At the transition-state theory on optB88-vdW//r2SCAN+rVV10 level, tricarbonyl(1,3-cyclohexadiene)ruthenium adsorbed on a full inhibitor layer of aniline (bound by aniline → C6H6N* + ½ H2; 5.4 per nm²) on bare Cu(111) (1.48 nm² cell, gas at 10 Pa) (remark: not checked against measurements; with estimated vibrations) shows a log10 θ_mol,eq (fractional, non-reactive) at 250 °C of -9.4.
At the transition-state theory on HSE06-D3(BJ)//r2SCAN+rVV10 level, methoxo(methyl)bis(methylcyclopentadienyl)hafnium adsorbed on SiO2 (amorphous, dried, strained exposed Si, 1.4 free OH/nm²) (at a gas pressure of 10 Pa, in a 1.45 nm² simulation cell) (remark: not checked against measurements; one patch of a glass that a learned potential made; the slab has a lower form) shows a log10 θ_mol,eq (fractional, non-reactive) at 250 °C of 0.0.
According to transition-state theory on rev-vdW-DF2//r2SCAN+rVV10, bis(ethylcyclopentadienyl)ruthenium adsorbed on a full inhibitor layer of (dimethylamino)trimethylsilane (bound by SiMe3(NMe2) → SiC3H9* + C2H6N*; 1.2 per nm²) on W(110) + (2×1)-O(3-fold hollow) at θ = 1/2 (at a gas pressure of 10 Pa, in a 1.70 nm² simulation cell) (remark: not checked against measurements; with estimated vibrations) has a log10 θ_mol,eq (fractional, non-reactive) at 250 °C of -6.2.
At the transition-state theory on ωB97M-V//r2SCAN+rVV10 level, tetrakis(dimethylamido)hafnium adsorbed on a full inhibitor layer of aniline (bound by aniline → C6H6N* + H*; 1.7 per nm²), less one molecule per cell, on HfO2 (amorphous, bare surface) (at a gas pressure of 10 Pa, in a 1.19 nm² simulation cell) (remark: not checked against measurements; one patch of a glass that a learned potential made; the reference layer relaxed to a lower form; with estimated vibrations) shows a log10 θ_mol,eq (fractional, non-reactive) at 250 °C of 0.0.
At the transition-state theory on HSE06-D3(BJ)//r2SCAN+rVV10 level, H2 adsorbed on amorphous TiO2 with 4.1 OH per nm², carrying the product of O-H* + Ru(chd)(CO)3 → O-Ru(CO)3(chd·H)* (1.46 nm² cell, gas at 10 Pa) (remark: not checked against measurements; one patch of a glass that a learned potential made) shows a log10 θ_mol,eq (fractional, non-reactive) at 250 °C of -8.2.
According to transition-state theory on optB88-vdW//r2SCAN+rVV10, MoO2Cl2 adsorbed on a full inhibitor layer of pinacolborane (bound by HBpin → BC6H12O2* + ½ H2; 2.6 per nm²) on bare (110) face of molybdenum (at a gas pressure of 10 Pa, in a 1.54 nm² simulation cell) (remark: not checked against measurements; its electronic state is in doubt; the adsorbed precursor is ionized, so this holds only at about one per cell; with estimated vibrations) has a log10 θ_mol,eq (fractional, non-reactive) at 400 °C of -5.0.
At the transition-state theory on optB88-vdW//r2SCAN+rVV10 level, Mo(CO)6 adsorbed on a full inhibitor layer of aniline (bound by aniline → C6H6N* + ½ H2; 4.5 per nm²) on bare TiN(100) (1.78 nm² cell, gas at 10 Pa) (remark: not checked against measurements; with estimated vibrations) shows a log10 θ_mol,eq (fractional, non-reactive) at 250 °C of -9.3.
According to transition-state theory on rev-vdW-DF2//r2SCAN+rVV10, MoO2Cl2 adsorbed on a full inhibitor layer of (dimethylamino)trimethylsilane (bound by SiMe3(NMe2) → SiC5H14N* + ½ H2; 2.0 per nm²), less one molecule per cell, on bare (111) face of rhodium (at a gas pressure of 10 Pa, in a 0.99 nm² simulation cell) (remark: not checked against measurements; its electronic state is in doubt; r2SCAN+rVV10's magnetism here may be an artefact; with estimated vibrations) has a log10 θ_mol,eq (fractional, non-reactive) at 400 °C of 0.0.
At the transition-state theory on r2SCAN+rVV10 level, RuO4 adsorbed on a full inhibitor layer of (dimethylamino)dimethyl(octyl)silane (bound by SiMe2(nOct)(NMe2) → SiC12H28N* + ½ H2; 1.9 per nm²), less one molecule per cell, on bare Ru(0001) (1.57 nm² cell, gas at 10 Pa) (remark: not checked against measurements; the reference layer relaxed to a lower form; with estimated vibrations) shows a log10 θ_mol,eq (fractional, non-reactive) at 250 °C of 0.0.
At the transition-state theory on rev-vdW-DF2//r2SCAN+rVV10 level, MoCl5 adsorbed on a full inhibitor layer of bis(dimethylamino)dimethylsilane (bound by SiMe2(NMe2)2 + H* → SiC4H12N* + C2H7N; 2.0 per nm²) on amorphous MoO3 with 4.1 × 10¹⁴ OH/cm² (model of Mo native oxide) (at a gas pressure of 10 Pa, in a 1.46 nm² simulation cell) (remark: not checked against measurements; a structure isn't fully relaxed; one patch of a glass that a learned potential made; with estimated vibrations) shows a log10 θ_mol,eq (fractional, non-reactive) at 400 °C of -9.4.
At the transition-state theory on HSE06-D3(BJ)//r2SCAN+rVV10 level, H2 adsorbed on AlN(0001), with NH2 on three in four of the top Al atoms and NH3 on the rest, carrying the product of N-H* + Ru(acac)3 → N-Ru(acac)2* + Hacac (1.00 nm² cell, gas at 10 Pa) (remark: not checked against measurements; the polar slab has an unscreened field; the precursor's own reaction is doubtful) shows a log10 θ_mol,eq (fractional, non-reactive) at 250 °C of -8.0.
According to transition-state theory on r2SCAN+rVV10, acetylacetone (enol) adsorbed on bare TaN(100), cubic phase, distorted (at a gas pressure of 10 Pa, in a 1.54 nm² simulation cell) (remark: not checked against measurements; a structure isn't fully relaxed; the ideal slab's distortion is peculiar to this cell) has a log10 θ_mol,eq (fractional, non-reactive) at 250 °C of 0.0.
At the transition-state theory on r2SCAN+rVV10 level, MoO2Cl2 adsorbed on a full inhibitor layer of butanethiol (bound by BuSH + OH* → C4H9S* + H2O; 5.5 per nm²), less one molecule per cell, on hydroxylated wurtzite ZnO(0001) (5.6 bridging OH/nm²) (at a gas pressure of 10 Pa, in a 1.44 nm² simulation cell) (remark: not checked against measurements; it binds more strongly between the inhibitors; rates may be too high at low temperature; the polar slab has an unscreened field; with estimated vibrations) shows a log10 θ_mol,eq (fractional, non-reactive) at 400 °C of -10.3.
At the transition-state theory on rev-vdW-DF2//r2SCAN+rVV10 level, tetrakis(dimethylamido)hafnium adsorbed on a full inhibitor layer of benzoic acid (bound by PhCOOH + NH2* → C7H5O2* + NH3; 4.3 per nm²), less one molecule per cell, on amorphous Si3N4 with 4.3 NH2 and 4.3 NH per nm² (1.16 nm² cell, gas at 10 Pa) (remark: not checked against measurements; one patch of a glass that a learned potential made; the slab has a lower form; with estimated vibrations) shows a log10 θ_mol,eq (fractional, non-reactive) at 250 °C of -9.8.
According to transition-state theory on rev-vdW-DF2//r2SCAN+rVV10, H2 adsorbed on amorphous WO3 with 4.1 OH per nm² (a model of tungsten's native oxide), carrying the product of O-H* + Ru(acac)2(CO)2 → O-Ru(acac)(CO)2* + Hacac (at a gas pressure of 10 Pa, in a 1.46 nm² simulation cell) (remark: not checked against measurements; one patch of a glass that a learned potential made; the precursor's own reaction is doubtful) has a log10 θ_mol,eq (fractional, non-reactive) at 250 °C of -8.5.
At the transition-state theory on r2SCAN+rVV10 level, bis(cyclopentadienyl)ruthenium adsorbed on rutile SnO2(110) bearing 4.7 on-top (terminal) OH and 4.7 bridging OH per square nanometre (at a gas pressure of 10 Pa, in a 1.29 nm² simulation cell) (remark: not checked against measurements; an electron probably moves on adsorption; sensitive to the slab's thickness) shows a log10 θ_mol,eq (fractional, non-reactive) at 250 °C of -6.5.
According to transition-state theory on r2SCAN+rVV10, bis(acetylacetonato)dioxomolybdenum adsorbed on a full inhibitor layer of aniline (bound by aniline + OH* → C6H6N* + H2O; 4.5 per nm²), less one molecule per cell, on amorphous Al2O3 surface with an OH density of 7.2 nm⁻² (at a gas pressure of 10 Pa, in a 1.11 nm² simulation cell) (remark: not checked against measurements; crowded by its periodic images; one patch of a glass that a learned potential made; the slab has a lower form; with estimated vibrations) has a log10 θ_mol,eq (fractional, non-reactive) at 250 °C of -7.3.
According to transition-state theory on rev-vdW-DF2//r2SCAN+rVV10, bis(acetylacetonato)dicarbonylruthenium adsorbed on hydroxylated monoclinic ZrO2(-111) with 4.5 bridging OH nm⁻² (at a gas pressure of 10 Pa, in a 1.33 nm² simulation cell) (remark: not checked against measurements; crowded by its periodic images; includes a rearrangement of the surface; the adsorbed molecule has a nearly broken bond) has a log10 θ_mol,eq (fractional, non-reactive) at 250 °C of -2.4.